Calculated properties

Compound	System	Method	Mean length of its Ge-Ge bonds to the surface (before the kick) [Å]	Interatomic distance in the Ge–Si bond to the surface before momentum transfer [Å]
clean (100) surface of Si0.5Ge0.5 with a p(2×2) arrangement of buckled dimers	recoil ejection of Ge from the surface, kick 50° from the outward normal at a random open azimuth to the Ge atom, which has 2 Ge-Ge and 1 Ge-Si bonds to the surface and is outermost, 1.22 nm² cell at 0 K	DFT (r2SCAN)	2.54	2.46